Relaxed structures from a DFT study of As on Al's site at the As core of the 90° Shockley partial in AlAs (F-43m)

They can include metastable forms and reference structures, such as a clean host or a free molecule. Learned potentials proposed many of the starting structures, and made any amorphous part.

The host after the guest has left (288 Al and 288 As atoms), relaxed in r2SCAN:
576
Lattice="19.6482 -19.728 0.0167 22.0094 19.728 -0.0284 0 0 16.0645" pbc="T T T"
As 20.455 -16.858 0.014
Al 22.745 -16.028 0.017
As 22.642 -13.57 0.014
Al 18.03 -12.725 0.008
Al 24.924 -12.711 0.008
As 17.987 -10.261 0.01
As 24.888 -10.269 0.011
Al 20.305 -9.448 0.012
As 20.332 -6.988 0.018
As 27.184 -7.027 0.013
Al 22.652 -6.164 0.02
Al 29.486 -6.243 0.014
Al 8.609 -6.143 0.003
Al 15.714 -6.146 0.009
As 29.479 -3.804 0.024
As 8.526 -3.672 0.007
As 15.838 -3.683 0.013
As 22.782 -3.712 0.031
Al 3.805 -2.886 0.003
Al 18.204 -2.864 0.027
Al 25.096 -2.82 0.03
As 25.765 -0.48 0.043
As 18.562 -0.416 0.043
Al 29.234 0.342 0.014
Al 1.126 0.414 0.027
Al 8 0.428 0.027
As 28.493 2.737 0.015
As 21.222 2.871 0.023
Al 23.584 3.677 0.03
Al 16.689 3.774 0.001
As 23.657 6.145 0.009
As 16.741 6.217 -0.008
Al 26.003 6.932 0.009
Al 19.049 7.021 -0.004
As 12.155 9.445 -0.015
As 26.012 9.411 -0.007
As 19.051 9.475 -0.014
Al 21.362 10.284 -0.013
Al 28.335 10.25 -0.019
As 28.3 12.726 -0.024
Al 23.621 13.552 -0.023
As 3.465 -0.433 0.073
Al 20.925 0.414 0.056
Al 14.064 0.645 0.166
Al 11.506 0.669 1.514
As 32.865 -3.809 1.949
As 12.231 -3.588 1.887
Al 32.624 0.425 1.907
As 10.985 3.005 1.926
As 17.001 -16.835 2.016
Al 19.306 -16.018 2.022
As 19.189 -13.558 2.019
As 26.08 -13.535 2.004
Al 14.547 -12.707 2.014
Al 21.492 -12.739 2.02
As 21.45 -10.282 2.02
As 28.339 -10.27 2.004
As 14.505 -10.234 2.011
Al 23.753 -9.457 2.023
Al 30.651 -9.494 2.006
Al 9.831 -9.419 2.015
Al 16.835 -9.426 2.02
As 30.628 -7.063 2.01
As 16.86 -6.958 2.028
As 23.77 -7.006 2.028
As 9.832 -6.922 2.012
Al 19.198 -6.15 2.026
Al 26.077 -6.199 2.03
Al 32.92 -6.245 1.985
Al 12.178 -6.085 1.962
As 5.025 -3.693 2.02
As 19.329 -3.688 2.039
As 26.144 -3.749 2.039
Al 14.663 -2.852 1.996
Al 21.678 -2.854 2.031
Al 35.102 -2.886 1.986
Al 7.349 -2.84 2.048
As 34.916 -0.417 1.977
Al 24.521 0.347 1.978
Al 17.465 0.438 2.038
Al 39.338 0.436 1.998
As 24.77 2.82 2.013
As 32.041 2.845 1.999
As 4.252 2.864 2.008
As 17.753 2.889 2.014
Al 27.178 3.547 2.006
Al 20.082 3.716 2.016
Al 34.354 3.723 1.988
Al 6.507 3.751 1.962
Al 13.263 3.842 2
As 27.193 6.054 1.992
As 20.174 6.177 2.007
As 34.237 6.188 1.985
As 13.306 6.26 2.003
Al 29.52 6.933 1.984
Al 8.719 7.026 1.964
Al 15.616 7.026 2.006
Al 22.499 6.989 2.005
As 29.522 9.425 1.987
As 15.606 9.465 1.997
As 22.518 9.454 1.996
Al 17.902 10.292 1.996
Al 24.844 10.262 1.992
As 17.845 12.744 1.985
As 24.803 12.733 1.988
Al 20.142 13.565 1.985
Al 27.124 13.563 1.988
As 20.018 16.021 1.977
Al 22.311 16.844 1.98
As 22.016 19.302 1.996
Al 28.463 -3.022 2.097
As 7.051 -0.375 2.137
As 15.12 -0.415 2.087
As 22.085 -0.415 2.051
Al 4.641 0.419 2.052
As 29.075 -0.615 2.396
As 31.321 -0.65 3.639
As 11.67 -0.392 3.759
Al 31.712 -3.067 3.944
As 20.462 -16.86 4.032
Al 22.753 -16.028 4.032
As 22.638 -13.575 4.028
As 15.714 -13.542 4.024
Al 18.03 -12.729 4.028
Al 24.93 -12.748 4.024
As 10.998 -10.267 4.021
As 17.989 -10.266 4.025
As 24.883 -10.303 4.027
Al 20.306 -9.45 4.028
Al 27.182 -9.5 4.02
Al 13.322 -9.404 4.013
As 27.168 -7.069 4.034
As 20.336 -6.989 4.03
As 13.332 -6.911 3.999
Al 29.483 -6.348 4.042
Al 22.652 -6.159 4.033
Al 8.668 -6.063 4.027
Al 15.69 -6.124 4.03
As 22.78 -3.699 4.041
As 36.233 -3.714 4.001
As 15.781 -3.65 4.043
As 8.686 -3.54 4.034
Al 3.786 -2.893 4.021
Al 18.168 -2.853 4.031
Al 11.138 -2.821 3.951
As 3.469 -0.435 4.024
As 38.247 -0.407 4.019
Al 1.126 0.412 4.024
Al 20.885 0.423 4.019
Al 35.919 0.441 4.016
As 14.325 2.892 3.989
As 21.219 2.875 4.014
As 35.534 2.892 4.002
As 7.612 3.015 4.013
Al 30.741 3.595 3.991
Al 16.639 3.718 4.023
Al 23.578 3.683 3.995
Al 37.847 3.723 4.003
Al 9.896 3.826 3.974
As 30.691 6.088 3.99
As 16.723 6.174 4.016
As 23.662 6.152 4.001
As 9.87 6.25 3.97
Al 26.008 6.945 3.983
Al 12.171 7.039 4.011
Al 19.033 6.999 4.015
Al 33.021 6.971 3.992
As 26.028 9.43 3.99
As 12.153 9.464 4.005
As 19.042 9.458 4.006
Al 14.456 10.265 4.003
Al 21.354 10.274 4.003
Al 28.355 10.279 3.992
As 14.412 12.704 3.988
As 21.301 12.735 3.996
As 28.348 12.773 3.992
Al 23.612 13.546 3.994
Al 16.693 13.56 3.995
As 23.491 16.008 3.992
Al 18.86 16.86 3.99
As 29.475 -3.939 4.088
Al 25.11 -2.875 4.058
As 18.512 -0.402 4.069
As 25.555 -0.43 4.11
Al 14.019 0.445 4.097
As 28.322 2.813 4.082
Al 7.939 0.621 4.207
Al 27.94 0.386 4.283
Al 10.467 0.654 5.597
Al 32.274 0.393 5.751
As 34.655 -0.424 5.924
As 16.996 -16.846 6.044
Al 19.302 -16.027 6.043
As 19.181 -13.567 6.039
As 26.074 -13.539 6.043
Al 14.517 -12.733 6.026
Al 21.485 -12.749 6.039
As 14.489 -10.258 6.017
As 21.438 -10.292 6.038
As 28.335 -10.288 6.026
Al 23.741 -9.47 6.033
Al 30.649 -9.519 6.039
Al 9.827 -9.429 6.03
Al 16.82 -9.446 6.029
As 30.627 -7.1 6.05
As 16.852 -6.979 6.026
As 23.747 -7.02 6.043
As 9.832 -6.931 6.035
Al 32.905 -6.251 6.013
Al 19.186 -6.164 6.033
Al 26.056 -6.235 6.046
Al 12.176 -6.085 6.025
As 32.833 -3.812 5.979
As 5.007 -3.718 6.021
As 19.307 -3.703 6.03
As 12.232 -3.584 6.029
Al 7.325 -2.866 6.032
Al 21.646 -2.87 6.035
Al 35.057 -2.876 5.989
As 21.975 -0.419 6.026
Al 4.52 0.415 6.048
Al 24.3 0.43 6.021
Al 39.33 0.423 6.04
As 31.951 2.826 5.993
As 4.24 2.867 6.027
As 17.753 2.879 6.028
As 24.691 2.874 6.028
As 10.989 2.991 5.977
Al 20.082 3.703 6.021
Al 27.062 3.68 6.033
Al 34.301 3.678 6.003
Al 13.304 3.765 6.017
As 27.148 6.144 6.015
As 13.3 6.204 6.01
As 20.179 6.166 6.019
As 34.201 6.151 6.003
Al 29.502 6.933 5.996
Al 8.718 7.009 5.996
Al 15.604 7.016 6.024
Al 22.504 6.978 6.012
As 22.519 9.443 6.007
As 29.516 9.425 6.001
As 15.598 9.463 6.016
Al 24.843 10.25 6
Al 17.899 10.288 6.015
As 17.84 12.742 6.007
As 24.798 12.718 5.998
Al 27.116 13.544 5.998
Al 20.14 13.564 6.006
As 20.018 16.022 6.002
Al 22.314 16.845 6.006
As 22.038 19.307 6.021
As 26.107 -3.788 6.072
Al 28.423 -3.098 6.117
Al 14.646 -2.802 6.072
As 6.84 -0.43 6.109
Al 17.36 0.435 6.08
Al 6.5 3.75 6.058
As 14.959 -0.347 6.195
As 28.864 -0.689 6.383
As 31.111 -0.624 7.612
As 10.206 -0.434 7.778
As 20.461 -16.867 8.048
As 15.682 -13.568 8.038
As 22.636 -13.58 8.046
Al 18.004 -12.746 8.045
Al 24.917 -12.725 8.042
As 10.983 -10.294 8.04
As 17.968 -10.28 8.042
As 24.872 -10.288 8.043
Al 20.287 -9.462 8.046
Al 27.177 -9.505 8.037
Al 13.314 -9.449 8.028
As 13.353 -6.967 8.01
As 20.308 -7 8.049
Al 8.602 -6.156 8.046
Al 15.701 -6.158 8.036
As 15.829 -3.695 8.034
As 36.196 -3.702 8.011
Al 31.655 -3.034 7.957
Al 3.811 -2.889 8.045
Al 18.19 -2.869 8.045
Al 10.836 -2.835 7.956
As 18.556 -0.424 8.031
As 38.12 -0.413 7.999
Al 20.882 0.427 8.037
As 28.19 2.798 8.034
As 35.476 2.833 8.006
As 7.641 2.881 8.037
As 21.203 2.877 8.04
As 14.428 3.024 8.037
Al 30.615 3.55 8.004
Al 23.544 3.699 8.043
Al 37.797 3.691 8.016
Al 9.882 3.798 8.006
Al 16.714 3.786 8.043
As 30.653 6.055 8.002
As 9.864 6.226 8
As 16.762 6.227 8.033
As 23.646 6.16 8.032
Al 32.988 6.934 8.013
Al 12.173 7.001 8.024
Al 19.067 7.024 8.032
Al 25.981 6.967 8.029
As 12.159 9.427 8.022
As 26.002 9.433 8.02
As 19.062 9.476 8.022
Al 28.332 10.245 8.014
Al 14.448 10.268 8.024
Al 21.372 10.28 8.021
As 14.397 12.714 8.019
As 21.314 12.739 8.011
As 28.295 12.718 8.012
Al 23.627 13.546 8.013
Al 16.676 13.572 8.006
As 23.512 16.008 8.008
Al 18.826 16.866 7.996
Al 22.745 -16.035 8.055
As 27.157 -7.076 8.051
Al 29.472 -6.366 8.067
Al 22.624 -6.178 8.051
As 29.451 -3.962 8.108
As 8.515 -3.693 8.057
As 22.718 -3.718 8.059
Al 25.032 -2.896 8.067
As 3.505 -0.431 8.098
As 25.276 -0.438 8.066
Al 1.154 0.407 8.058
Al 7.93 0.421 8.126
Al 27.578 0.38 8.13
Al 35.698 0.353 8.058
Al 13.986 0.63 8.301
Al 11.676 0.627 9.431
As 12.254 -3.592 9.904
As 16.995 -16.855 10.035
Al 19.298 -16.029 10.049
As 19.179 -13.569 10.047
As 26.072 -13.533 10.035
Al 14.474 -12.782 10.044
As 14.468 -10.293 10.041
As 28.335 -10.281 10.04
Al 30.656 -9.533 10.049
Al 9.825 -9.427 10.049
As 9.835 -6.927 10.048
Al 32.884 -6.19 10.031
Al 12.181 -6.084 9.988
As 32.808 -3.733 10.011
Al 14.695 -2.821 10.027
Al 35.061 -2.805 10.015
As 34.468 -0.44 10.011
Al 30.973 0.307 10.015
Al 39.299 0.41 9.99
As 31.77 2.688 10.008
As 4.24 2.856 10.042
As 10.99 2.945 9.979
Al 34.209 3.543 10.007
Al 6.488 3.755 10.019
Al 13.255 3.82 10.016
As 27.144 6.136 10.04
As 34.148 6.055 10.014
As 13.312 6.247 10.045
As 20.191 6.173 10.046
Al 29.498 6.923 10.023
Al 8.714 7.019 10.007
Al 15.616 7.029 10.039
As 22.525 9.449 10.036
As 29.517 9.418 10.02
As 15.604 9.472 10.031
Al 17.902 10.295 10.027
Al 24.848 10.258 10.039
As 17.838 12.748 10.012
As 24.807 12.728 10.027
Al 20.137 13.564 10.013
Al 27.126 13.561 10.026
As 20.009 16.019 9.997
Al 22.304 16.841 10.006
As 22.002 19.299 10.004
Al 21.484 -12.749 10.052
As 21.438 -10.291 10.051
Al 16.801 -9.461 10.051
Al 23.741 -9.466 10.054
As 30.637 -7.117 10.056
As 16.835 -6.988 10.058
As 23.748 -7.013 10.058
Al 19.17 -6.169 10.06
Al 26.055 -6.214 10.056
As 26.11 -3.761 10.064
As 5.028 -3.697 10.058
As 19.287 -3.704 10.07
Al 28.408 -2.974 10.07
Al 21.624 -2.87 10.074
Al 7.346 -2.82 10.097
As 28.626 -0.514 10.07
As 15.28 -0.424 10.098
As 21.921 -0.416 10.084
Al 4.654 0.413 10.106
Al 17.555 0.422 10.081
Al 24.25 0.427 10.102
As 17.79 2.882 10.05
As 24.681 2.866 10.062
Al 20.103 3.711 10.066
Al 27.056 3.668 10.055
Al 22.512 6.984 10.053
As 7.029 -0.367 10.238
As 11.817 -0.405 11.72
Al 35.823 0.368 11.882
As 15.695 -13.565 12.044
As 10.99 -10.288 12.049
Al 27.177 -9.498 12.049
Al 13.313 -9.417 12.041
As 13.329 -6.922 12.027
Al 29.471 -6.347 12.044
As 29.459 -3.942 12.034
As 36.216 -3.709 12.008
Al 11.187 -2.778 11.965
As 38.203 -0.411 12.002
Al 1.122 0.408 12.036
Al 27.633 0.401 12.041
As 35.499 2.841 11.994
As 14.346 2.875 12.003
As 7.58 3.002 12.04
Al 30.654 3.571 12.03
Al 16.646 3.711 12.042
Al 37.812 3.697 12.003
Al 9.866 3.807 11.991
As 30.664 6.069 12.035
As 9.869 6.241 12.002
As 16.733 6.169 12.041
Al 33 6.942 12.019
Al 12.166 7.034 12.043
Al 19.04 6.997 12.048
As 26.032 9.432 12.047
As 19.046 9.456 12.035
Al 14.449 10.284 12.031
Al 21.356 10.272 12.038
Al 28.36 10.282 12.03
As 14.399 12.728 12.017
As 21.3 12.733 12.024
As 28.357 12.778 12.026
Al 23.611 13.544 12.028
Al 16.684 13.571 12.018
As 23.487 16.005 12.018
Al 18.844 16.862 12.003
As 20.458 -16.863 12.057
Al 22.749 -16.034 12.066
As 22.636 -13.579 12.059
Al 18.013 -12.743 12.052
Al 24.927 -12.747 12.056
As 17.977 -10.279 12.055
As 24.878 -10.301 12.057
Al 20.294 -9.46 12.059
As 27.158 -7.068 12.058
As 20.319 -6.999 12.063
Al 22.633 -6.168 12.067
Al 15.685 -6.134 12.065
Al 8.675 -6.037 12.056
As 15.785 -3.661 12.078
As 22.738 -3.711 12.076
As 8.71 -3.514 12.068
Al 31.683 -3.035 12.075
Al 3.781 -2.892 12.052
Al 18.168 -2.855 12.083
Al 25.057 -2.888 12.077
As 3.459 -0.435 12.063
As 18.556 -0.41 12.144
As 25.329 -0.433 12.114
Al 14.103 0.408 12.056
Al 20.903 0.423 12.143
As 28.23 2.81 12.057
As 21.229 2.874 12.083
Al 23.583 3.681 12.106
As 23.668 6.151 12.066
Al 26.01 6.948 12.074
As 12.155 9.459 12.054
Al 8.06 0.607 12.313
As 31.195 -0.63 12.365
Al 10.393 0.634 13.387
As 28.999 -0.641 13.751
As 16.992 -16.843 14.047
As 14.499 -10.243 14.047
As 5.005 -3.719 14.049
Al 28.433 -3.035 14.026
Al 35.089 -2.881 14.024
As 34.874 -0.419 13.987
Al 32.581 0.444 14.043
Al 39.34 0.428 14.008
As 32.014 2.86 14.003
As 10.992 2.954 13.969
Al 34.339 3.71 14.002
Al 13.268 3.763 13.99
As 13.303 6.202 14.036
As 34.229 6.177 14.025
Al 29.514 6.933 14.048
Al 8.717 7.021 14.015
Al 15.602 7.014 14.038
As 22.518 9.444 14.048
As 29.52 9.426 14.038
As 15.6 9.459 14.032
Al 24.843 10.25 14.048
Al 17.898 10.289 14.039
As 17.842 12.742 14.025
As 24.796 12.718 14.035
Al 27.115 13.548 14.027
Al 20.139 13.566 14.03
As 20.017 16.024 14.015
Al 22.311 16.848 14.026
As 22.039 19.31 14.031
Al 19.299 -16.025 14.062
As 19.183 -13.564 14.063
As 26.073 -13.529 14.078
Al 14.537 -12.716 14.051
Al 21.488 -12.746 14.067
As 21.443 -10.287 14.068
As 28.336 -10.272 14.057
Al 23.747 -9.462 14.064
Al 30.644 -9.484 14.071
Al 9.83 -9.422 14.055
Al 16.83 -9.437 14.062
As 30.621 -7.054 14.076
As 16.859 -6.972 14.062
As 23.758 -7.011 14.071
As 9.835 -6.924 14.06
Al 19.193 -6.159 14.074
Al 26.064 -6.205 14.066
Al 32.911 -6.234 14.059
Al 12.18 -6.082 14.051
As 26.119 -3.761 14.08
As 32.853 -3.797 14.062
As 19.318 -3.699 14.079
As 12.238 -3.588 14.057
Al 21.662 -2.864 14.1
Al 7.316 -2.836 14.053
Al 14.649 -2.825 14.104
As 22.044 -0.424 14.131
Al 4.505 0.407 14.105
Al 17.4 0.435 14.132
As 24.749 2.827 14.112
As 4.234 2.865 14.064
As 17.751 2.88 14.065
Al 27.144 3.584 14.117
Al 20.085 3.703 14.079
Al 6.494 3.757 14.063
As 27.18 6.08 14.085
As 20.178 6.167 14.06
Al 22.504 6.979 14.065
As 6.798 -0.425 14.156
As 14.999 -0.37 14.195
Al 24.426 0.358 14.238
As 10.356 -0.393 15.724
As 13.363 -6.939 16.045
As 36.236 -3.714 16.037
Al 31.727 -2.917 16.041
Al 10.854 -2.82 15.982
As 31.589 -0.449 16.021
As 38.267 -0.405 16.035
Al 35.945 0.445 16.004
As 7.653 2.883 16.045
As 35.528 2.895 16.027
Al 30.823 3.647 16.045
Al 37.843 3.725 16.034
Al 9.887 3.805 15.963
As 30.732 6.126 16.046
As 9.865 6.233 16.02
Al 12.169 7.014 16.039
Al 33.049 6.999 16.038
Al 14.458 10.249 16.045
As 14.421 12.685 16.035
As 21.308 12.744 16.041
Al 16.695 13.558 16.036
As 23.504 16.013 16.036
Al 18.862 16.86 16.026
As 15.714 -13.536 16.065
As 11.009 -10.245 16.067
Al 27.192 -9.466 16.065
Al 13.339 -9.416 16.059
As 14.367 3.037 16.052
